BeZnSn2As4 [I-42m] was studied in PET-OMAD-S (machine-learned potential), where its energy of formation equals -0.2 eV/atom. hexagonal CoNiP [P-62m] was studied in MACE-MPA-0 (machine-learned potential), where its energy of formation equals -0.5 eV/atom. Within r2SCAN, tetragonal strontium ruthenium phosphide (SrRuP) [P4/nmm] (-1.6% (001) biaxial strain) is found to have a volume of 24 Å³/atom. orthorhombic CdZn4S3Te2 [Imm2] was studied in PET-OMat-S+D3(BJ) (machine-learned potential), where its shear modulus (Hill average) equals 22.46 GPa, its Young's modulus (Hill average) equals 59.81 GPa, its Poisson's ratio (Hill average) equals 0.332, its longitudinal speed of sound in a polycrystal equals 4.204 km/s, its transverse speed of sound in a polycrystal equals 2.109 km/s and its elastic Debye temperature equals 244.6 K. cubic yttrium zirconium fluoride (YZrF6) [Fm-3m] (uniaxially strained by +1.5% along [110], zero transverse strain) was studied in PET-OMAD-S (machine-learned potential) (remark: without LO-TO splitting), where its top optical phonon equals 561 cm-1. triclinic CuGeF6 [P-1] (-1.5% biaxial strain parallel to (001), zero out-of-plane strain) was studied in HSE06, where its net moment equals 0.1 μB/atom. Within r2SCAN, rhombohedral cadmium mercury telluride (CdHg6Te7) [R3m] (with the lattice vectors of MgHg6Te7) is found to have a mean distance to the nearest neighbour of 2.838 Å and a mean distance from the Cd site to its 4 nearest neighbours of 2.835 Å. Within PBEsol, cubic MgTiPd2 intermetallic [Fm-3m] is found to have a lowest optical phonon at the zone centre (negative if imaginary) of 101.8 cm⁻¹. Ti2RhPtPb2 [P-6m2] was studied in HSE06, where its computed band gap equals 0.0 eV. tetragonal rubidium sodium lithium telluride (RbNaLi2Te2) [P4mm] was studied in PBEsol+SOC (remark: doubtful), where its hole mass (harmonic mean over directions) equals 0.663 m_e. trigonal Nb2W3Mo4 intermetallic [P-3m1] was studied in HISS, where its density of states within about 0.2 eV of the Fermi level equals 0.266 states/eV per atom. tetragonal La2AsTe [P4/mmm] was studied in HSE06, where its density of states within about 0.2 eV of the Fermi level equals 0.304 states/eV per atom and its mean Fermi velocity equals 8.330 10⁵ m/s. Within MACE-MPA-0+D3(BJ) (machine-learned potential), monoclinic magnesium aluminum gallium oxide (Mg2Al3GaO8) [Cm] is found to have a shear modulus (Hill average) of 115.9 GPa, a Young's modulus (Hill average) of 293.5 GPa, a highest zone-centre vibration of the computed cell of 772.4 cm⁻¹, an energy of mixing from MgAl2O4 and MgGa2O4 in the Cmcm structure of 3.714 meV/atom, a Poisson's ratio (Hill average) of 0.266 and a longitudinal speed of sound in a polycrystal of 9.093 km/s. Within r²SCAN+D3(BJ)+SOC, monoclinic Ga3AlN2Sb2 [Cm] is found to have a computed band gap of 0.0 eV. Au2CaSiSe2Te2 [C2] was studied in r2SCAN, where its mean distance to the nearest neighbour equals 2.528 Å. Within r2SCAN, tetragonal indium aluminum gallium telluride (In2AlGaTe4) [I-42m] is found to have a density of states within about 0.2 eV of the Fermi level of 0.140 states/eV per atom.